DFT results

1. vapor-phase conversion of SiHF3 and AlH3 into SiH2F2 and AlH2F by exchange of ligands: PW6B95-D3(BJ)//ωB97X-D3(BJ) (remark: not checked against measurements) enthalpy of reaction at 298 K -29.9 kJ/mol